Q: What does DFT (PBEsol) give for GeSn2N4 in Pm, No. 6 (P = 4 GPa) (remark: doubtful)?
A: The directionally averaged hole effective mass (harmonic mean) is 1.714 m_e.